Formula & System & Method & Average effective coordination number of O & Average bond length of O [Å] \\
\hline
Hf$_{0.5}$Zr$_{0.5}$O$_2$ (Pca2₁) doped with Ce at 6.25% of the cation sublattice & film constrained in plane to the (001) net of the polar phase, biaxially strained by -3%, own lowest-energy orientation, alloy modeled by one Hf$_{15}$Zr$_{15}$Ce$_2$O$_{64}$ SQS & r2SCAN+rVV10 & 3.4 & 2.136 \\